Computed values

* Tl2GeF6 [No. 225], (110) slab, 12.0 Å thick film: WC calculated band gap 4.8 eV
* Mo3RuFe8 [P3m1], neutral Mo vacancy (next to 12 Fe and 4 Mo), 36-atom cell, from the pure elements: r2SCAN+rVV10 (remark: doubtful: it includes the strain energy of another functional's geometry) formation energy 3.4 eV
* Sr4Cu2Al3 [C2/m], (110) surface, 11.7 Å film: HSE calculated band gap 0.0 eV
* Sr4In2Ga [R-3m]: HSE density of states within about 0.2 eV of the Fermi level 0.800 states/eV per atom
* CuZn3Ga [No. 63], (110) slab, 8.1 Å thick film: r²SCAN work function 4.3 eV
* ordered PbS0.5Se0.5 [No. 141]: LDA (remark: doubtful: it includes the strain energy of another functional's geometry) formation energy -0.5 eV per atom
* Y4CNSe2 [No. 10], neutral missing selenium atom (VSe) (site 2 of 2), periodic cell with 32 atoms: HSE density of states within about 0.4 eV of the Fermi level 0.241 states/eV per atom
* Co2AlSi2 [No. 164], (10-10) slab, 13.5 Å thick film: LDA (remark: doubtful: it includes the strain energy of another functional's geometry) surface energy 2.7 J/m²
* Ru2PtGa3 [No. 123], cobalt replacing ruthenium (CoRu), 1-in-8 replacement: GGA-PBEsol (remark: doubtful) substitution energy 0.2 eV
* Sn3Ge2Si [No. 25], phosphorus replacing silicon (PSi) (site 1 of 2), 1-in-4 replacement: SCAN+rVV10 (remark: doubtful: it includes the strain energy of another functional's geometry) substitution energy 0.2 eV
* LuY2Co9 [No. 166]: PBEsol+DMFT largest lasting moment of a d shell in the paramagnet 0.729 μB, largest instantaneous moment of a d shell 1.579 μB, mass enhancement of the quasiparticles 1.942
* BaSr2GaO4F [I4/mcm]: TASK calculated widest gap near the Fermi level 6.084 eV, calculated gap between filled and empty levels 6.084 eV
* LT-TiPtGe, iron replacing titanium (FeTi), 1-in-8 replacement: SevenNet-0 (machine-learned potential) substitution energy 3.0 eV
* Cs2PtHgBr6 [No. 139], (100) slab, 3.9 Å thick film: GGA-PBEsol surface energy 0.1 J/m²
* Na9Ta2VTe12 [P3m1]: HSE volume 32 Å³ per atom
* La2Rh4GaSn3 [No. 21], bismuth replacing tin (BiSn) (4-fold site), 1-in-9 replacement: GGA-PBEsol substitution energy 0.6 eV